Within r2SCAN meta-GGA, In2Al2P3As (space group R3m) is found to have a calculated smallest valence-to-conduction band gap at the same k-point of 1.355 eV.

Within Tersoff (force field), 8H-carborundum (-1.5% [11-20] uniaxial strain) is found to have an E(ε) − E(0) of 3.290 meV atom⁻¹ and a σ (uniaxial, tension positive) of -6.785 GPa.

Pb2SiSe4 (space group P2_1/c) was studied in DFT (PBEsol) (remark: doubtful: the result may have an error that comes from the set-up or the analysis), where its electron effective mass m* equals 0.54 mₑ.

Within DFT (PBEsol), Ga5AlAs6 (space group Cm) (+1.6% [001] uniaxial strain) is found to have a longest As bond length in the first coordination shell of 2.482 Å and a mean transverse normal strain of -0.379 %.

ordered Ta0.2Nb0.8C (space group R-3m) was studied in PET-OMAD-S (machine-learned potential), where its atomic volume equals 11 Å³ per atom.

W2Ti2SSe7 (space group Pm) was studied in GFN1-xTB (tight binding), where its bulk modulus K equals 52 GPa.

Within HSE06@PBE, WMoO6 (space group Imma) (at 3 GPa) is found to have a calculated smallest valence-to-conduction band gap at the same k-point of 1.815 eV.

Ca2SbTaO6 (space group I4/m) was studied in HSE03, where its calculated smallest valence-to-conduction band gap at the same k-point equals 2.440 eV.

Within rSCAN, ordered W0.375Mo0.625N (space group P-3m1) (at a pressure of 12 GPa) is found to have an electronic DOS in a window of about ±0.4 eV centered on the Fermi energy of 0.349 states/eV per atom.

ScB3N4 (space group Imm2) was studied in r2SCAN+D3(BJ)-ATM, where its electronic DOS in a window of about ±0.2 eV centered on the Fermi energy equals 0.146 states/eV per atom.

Within DFT (PBE), InAlPAs (space group P3m1) is found to have an atomic volume of 25 Å³ per atom.

Within DFT (PBEsol), indium(III) antimonide (space group P4/mmm) is found to have an electronic DOS in a window of about ±0.2 eV centered on the Fermi energy of 0.527 states/eV per atom and an average electron speed at the Fermi level of 10.98 10⁵ m/s.